Compound; Space group; Method; Shear modulus [GPa]; Young's modulus [GPa]; Poisson ratio; Density [g/cm³]; Hydrostatic bulk modulus [GPa]; Universal anisotropy index
tetragonal Au₂CaGaGe; No. 129; r2SCAN; 23.7; 65.1; 0.38; 9.45; 86.0; 0.37